LDA gives neutral Va_Sc (site 2 of 2) in Sc2GaAlO6 (R3) (supercell size: 40 atoms) a net spin moment of the cell of 3 μB and a largest spin moment on one atom of 0.593 μB.
PBEsol predicts that the (100) ordered Sn0.25Si0.75 surface (Pmn21) (H-passivated thin film, t = 4.0 Å) has an electron affinity of 3.1 eV.
r²SCAN+rVV10 predicts that NiCu2Al4 (R3m) has a density of states within about 0.2 eV of the Fermi level of 0.418 states/eV per atom.
r2SCAN gives Ti_Ga in InGaAl2N4 (P-42m) (on 1 of 4 sublattice sites) a net spin moment of the cell of 0.926 μB and a largest spin moment on one atom of 0.801 μB.